1. monoclinic CdZn2HgSe3Te in Cm, #8, Cm order with 50% unlike pairs: GW (G0W0@r2SCAN) computed E_g 1.01 eV
2. rhombohedral NaCu3Se2 in R-3m, #166, on the lattice of NaCu3Te2: r2SCAN avg. NN distance r_NN 2.629 angstrom, ⟨d⟩ from the Se site to its 4 NNs 2.613 angstrom
3. monoclinic Ni2Ti3O8 in C2/m, #12: SevenNet-l3i5 (machine-learned potential) cell volume per atom 10.9 A^3/atom
4. TiCu4Cd in F-43m: r2SCAN ρ_calc 8.475 g/cm3, avg. NN distance r_NN 2.567 angstrom, lattice constant a 6.874 angstrom, ⟨d⟩ from the Ti site to its 16 NNs 2.881 angstrom
5. hexagonal BI3 in P63/m, #176, at 6 GPa: r2SCAN harmonic mean of the directional hole effective masses 0.577 m_e
6. hexagonal NaGaSbH in P63mc, #186: SCAN computed E_g 1.09 eV
7. monoclinic Cd5Al2 in C2/c, #15: r2SCAN formation energy per atom 0.15 eV per atom
8. InScB2N4 in I-42m, on the lattice of InGaB2N4: HSE06 computed E_g 3.24 eV
9. tetragonal VFe2Ni3 in P4/mmm, #123, +0.8% biaxial strain in the (001) plane: PBEsol electronic DOS in a window of about ±0.2 eV centered on the Fermi energy 0.782 states/eV per atom, spin polarisation of the electronic states near the Fermi level -10.85 %, maximum atom-resolved spin moment 2.498 μB, strain energy per atom 1.364 meV/atom, mean in-plane stress σ_∥ (positive = tensile) 2.325 GPa
10. orthorhombic Cr3Pt13 in Amm2, #38, on the lattice of Cr3Ir13: HISS electronic DOS in a window of about ±0.4 eV centered on the Fermi energy 0.556 states/eV per atom, spin polarisation of the electronic states near the Fermi level 29.51 %, maximum atom-resolved spin moment 3.346 μB
11. monoclinic YAgSSe in P21, #4, at 4 GPa: HSE06 lattice constant a 4.082 angstrom, cell parameter along the b axis 6.550 angstrom, lattice constant c 6.547 angstrom, ρ_calc 5.841 g/cm3, avg. NN distance r_NN 2.635 angstrom, minimum first-shell distance around Y 2.696 angstrom
12. rhombohedral RuBi2AlO6 in R-3, #148: rev-vdW-DF2 (remark: doubtful: it includes the strain energy of another functional's geometry) formation energy per atom -1.69 eV per atom